Crystal, Space group, System, Theory, Result
AlIn₂Sb₃, "I-4m2, no. 119", Ni in an interstitial position (Niᵢ), "the study of a defect (r²SCAN+rVV10, against HSE06's band edges)", ΔHf of the defect at EF = E_VBM + Eg/2 in its most favorable growth limit 2.10 eV; energy to form the interstitial from its elemental reservoir at a mid-gap Fermi level 1.24 eV
Ge₃Si, "P-4m2, no. 115", Zn in an interstitial position (Znᵢ), "the study of a defect (r²SCAN, against HSE06's band edges)", ΔHf of the defect at EF = E_VBM + Eg/2 in its most favorable growth limit 2.55 eV; energy to form the interstitial from its elemental reservoir at a mid-gap Fermi level 2.55 eV
O₈TiZr₃, "I-42m, no. 121", Cl in an interstitial position (Clᵢ), "the study of a defect (r²SCAN, against HSE06's band edges)", ΔHf of the defect at EF = E_VBM + Eg/2 in its most favorable growth limit 5.71 eV; energy to form the interstitial from its elemental reservoir at a mid-gap Fermi level 4.51 eV
moganite (SiO2), C2/c, Cr on Si's site, "the study of a defect (r²SCAN, against HSE06's band edges)", ΔHf of the defect at EF = E_VBM + Eg/2 in its most favorable growth limit 1.39 eV
N₆Ta₃Y, "P2₁/m, no. 11", Cu in an interstitial position (Cuᵢ), "the study of a defect (r²SCAN, against HSE06's band edges)", ΔHf of the defect at EF = E_VBM + Eg/2 in its most favorable growth limit 1.55 eV; energy to form the interstitial from its elemental reservoir at a mid-gap Fermi level 1.55 eV
orthorhombic CaTiO3, Pnma, Mn on Ti's site, "the study of a defect (r²SCAN, against HSE06's band edges)", "ΔHf of the defect at EF = E_VBM + Eg/2 in its most favorable growth limit -0.21 eV; E_form (lowest-energy defect site, midgap EF, growth conditions favouring the defect) -0.21 eV"
cinnabar (HgS), -, Bi dopant on a S site (BiS), "the study of a defect (r²SCAN+rVV10, against HSE06's band edges)", ΔHf of the defect at EF = E_VBM + Eg/2 in its most favorable growth limit 1.71 eV
BiSb₇Te₁₂, "C2/m, no. 12", Cr dopant on a Sb site (CrSb), "the study of a defect (r²SCAN+rVV10, against HSE06's band edges)", ΔHf of the defect at EF = E_VBM + Eg/2 in its most favorable growth limit 0.25 eV
alpha-Bi₂Mo₃O₁₂, -, Li in an interstitial position (Liᵢ), "the study of a defect (r²SCAN, against HSE06's band edges, with one trapped carrier's self-interaction removed)", ΔHf of the defect at EF = E_VBM + Eg/2 in its most favorable growth limit -0.43 eV; energy to form the interstitial from its elemental reservoir at a mid-gap Fermi level -3.64 eV
Al2CO, R-3m, interstitial H, "the study of a defect (r²SCAN, against HSE06's band edges)", ΔHf of the defect at EF = E_VBM + Eg/2 in its most favorable growth limit 1.78 eV
Zn2SiO4, R-3, Li on Zn's site, "the study of a defect (r²SCAN, against HSE06's band edges, with one trapped carrier's self-interaction removed)", ΔHf of the defect at EF = E_VBM + Eg/2 in its most favorable growth limit 0.77 eV
Bi₃S₆Sc, "R-3, no. 148", Mn dopant on a Sc site (MnSc), "the study of a defect (r²SCAN, against HSE06's band edges)", ΔHf of the defect at EF = E_VBM + Eg/2 in its most favorable growth limit 0.12 eV
Cs₂In₂Sb₃, "P2₁/c, no. 14", H in an interstitial position (Hᵢ), "the study of a defect (r²SCAN+rVV10, against HSE06's band edges)", ΔHf of the defect at EF = E_VBM + Eg/2 in its most favorable growth limit 1.35 eV
AgCd2AlTe4, I-42m, Na on Cd's site, "the study of a defect (r²SCAN+rVV10, against HSE06's band edges)", ΔHf of the defect at EF = E_VBM + Eg/2 in its most favorable growth limit 0.42 eV
defect chalcopyrite Al₂HgTe₄, -, Zn dopant on an Al site (ZnAl), "the study of a defect (r²SCAN+rVV10, against HSE06's band edges, with one trapped carrier's self-interaction removed)", ΔHf of the defect at EF = E_VBM + Eg/2 in its most favorable growth limit 0.16 eV
IrO₆Sc₃, "R-3, no. 148", Sc vacancy (VSc), "the study of a defect (r²SCAN, against HSE06's band edges)", "ΔHf of the defect at EF = E_VBM + Eg/2 in its most favorable growth limit -0.25 eV; E_form (lowest-energy defect site, midgap EF, growth conditions favouring the defect) -0.25 eV"
Mg2GeO4, Fd-3m, interstitial Al, "the study of a defect (r²SCAN, against HSE06's band edges)", ΔHf of the defect at EF = E_VBM + Eg/2 in its most favorable growth limit 3.98 eV; energy to form the interstitial from its elemental reservoir at a mid-gap Fermi level 0.12 eV
Al2SnO4, Ama2, interstitial Li, "the study of a defect (r²SCAN, against HSE06's band edges, with one trapped carrier's self-interaction removed)", ΔHf of the defect at EF = E_VBM + Eg/2 in its most favorable growth limit 1.17 eV; energy to form the interstitial from its elemental reservoir at a mid-gap Fermi level -1.36 eV
MgTa2N3, P63/mcm, interstitial Fe, "the study of a defect (r²SCAN, against HSE06's band edges)", ΔHf of the defect at EF = E_VBM + Eg/2 in its most favorable growth limit 8.98 eV; energy to form the interstitial from its elemental reservoir at a mid-gap Fermi level 8.98 eV
Sb2AsS2, C2/m, interstitial N, "the study of a defect (r²SCAN+rVV10, against HSE06's band edges)", ΔHf of the defect at EF = E_VBM + Eg/2 in its most favorable growth limit 2.67 eV; energy to form the interstitial from its elemental reservoir at a mid-gap Fermi level 1.64 eV
Hg3SeS2, Cc, interstitial Mg, "the study of a defect (r²SCAN+rVV10, against HSE06's band edges)", ΔHf of the defect at EF = E_VBM + Eg/2 in its most favorable growth limit 0.08 eV; energy to form the interstitial from its elemental reservoir at a mid-gap Fermi level -2.84 eV
Lu3ScS6, R3, Mg on Lu's site, "the study of a defect (r²SCAN, against HSE06's band edges)", ΔHf of the defect at EF = E_VBM + Eg/2 in its most favorable growth limit 0.09 eV
AlAs₄In₃, "P-43m, no. 215", Pt dopant on an In site (PtIn), "the study of a defect (r²SCAN+rVV10, against HSE06's band edges)", ΔHf of the defect at EF = E_VBM + Eg/2 in its most favorable growth limit 2.66 eV
Mg₂O₄Zr, "C2/m, no. 12", Li in an interstitial position (Liᵢ), "the study of a defect (r²SCAN, against HSE06's band edges, with one trapped carrier's self-interaction removed)", ΔHf of the defect at EF = E_VBM + Eg/2 in its most favorable growth limit -1.35 eV; energy to form the interstitial from its elemental reservoir at a mid-gap Fermi level -1.90 eV
MgN₄Ta₂, "Cmcm, no. 63", P in an interstitial position (Pᵢ), "the study of a defect (r²SCAN, against HSE06's band edges)", ΔHf of the defect at EF = E_VBM + Eg/2 in its most favorable growth limit -2.26 eV; energy to form the interstitial from its elemental reservoir at a mid-gap Fermi level -3.41 eV
As₂STe₂, "R-3m, no. 166", N in an interstitial position (Nᵢ), "the study of a defect (r²SCAN+rVV10, against HSE06's band edges)", ΔHf of the defect at EF = E_VBM + Eg/2 in its most favorable growth limit 2.78 eV; energy to form the interstitial from its elemental reservoir at a mid-gap Fermi level 1.75 eV
AlGaSb₂, "R3m, no. 160", Zn dopant on an Al site (ZnAl), "the study of a defect (r²SCAN, against HSE06's band edges)", "ΔHf of the defect at EF = E_VBM + Eg/2 in its most favorable growth limit -0.06 eV; E_form (lowest-energy defect site, midgap EF, growth conditions favouring the defect) -0.06 eV"
Ag₂CClNO₄S, "C2/c, no. 15", Ga in an interstitial position (Gaᵢ), "the study of a defect (r²SCAN, against HSE06's band edges)", ΔHf of the defect at EF = E_VBM + Eg/2 in its most favorable growth limit 5.20 eV; energy to form the interstitial from its elemental reservoir at a mid-gap Fermi level 1.31 eV
Ca2Ta2O7, Fd-3m, interstitial Al, "the study of a defect (r²SCAN, against HSE06's band edges, with one trapped carrier's self-interaction removed)", ΔHf of the defect at EF = E_VBM + Eg/2 in its most favorable growth limit 0.21 eV; energy to form the interstitial from its elemental reservoir at a mid-gap Fermi level -1.48 eV
Al₅La₃O₁₂, "Ia-3d, no. 230", Zn in an interstitial position (Znᵢ), "the study of a defect (r²SCAN, against HSE06's band edges, with one trapped carrier's self-interaction removed)", ΔHf of the defect at EF = E_VBM + Eg/2 in its most favorable growth limit 1.74 eV; energy to form the interstitial from its elemental reservoir at a mid-gap Fermi level 1.74 eV
MgO₅Pb₂, "Cmcm, no. 63", In dopant on a Pb site (InPb), "the study of a defect (r²SCAN, against HSE06's band edges)", ΔHf of the defect at EF = E_VBM + Eg/2 in its most favorable growth limit 1.40 eV
Be2SnSiAs4, I-4, V on Si's site, "the study of a defect (r²SCAN, against HSE06's band edges)", "ΔHf of the defect at EF = E_VBM + Eg/2 in its most favorable growth limit 1.02 eV; E_form (lowest-energy defect site, midgap EF, growth conditions favouring the defect) 1.02 eV"